We ran r2SCAN+rVV10 on XeF2 adsorbed on a bare InP(110) slab (molecularly adsorbed at 0.68 per nm²) (remark: at best metastable, as a reacted form is lower in r2SCAN+rVV10) and found that its E(adsorbate in adsorbed geometry) − E(relaxed free adsorbate) is 0.08 eV.